Calculated properties

Calculations on the oxygen–nitrogen complex ($\mathrm{O_{C}}$–$\mathrm{N_{C}}$) in 4H-silicon carbide (space group P6$_{3}$mc) (4H polytype, charge 0, spin 1/2, on the hexagonal site of C and the quasi-cubic site of C, about Cs symmetry, nucleus: Si with 3 C at 1.86 to 2.00 Å and 1 Si at 2.47 Å, 2.47 Å from the atom with the most spin) with r2SCAN on HSE06 geometries (remark: this charge is never the stable one) yield a net spin on the atom (in its Voronoi cell) of 0.012 electrons.
Calculations on the zinc–antimony complex ($\mathrm{Zn_{Si}}$–$\mathrm{Sb_{Si}}$) in c-silicon (charge 0, spin 1/2, about Cs symmetry, nucleus: Si with 3 Si at 2.33 to 2.36 Å and 1 Zn at 2.40 Å, with the most spin, mean of 2 alike) with DD-PBE0 on HSE06 geometries (remark: probably depends on the cell's size) yield a net spin on the atom (in its Voronoi cell) of 0.134 electrons.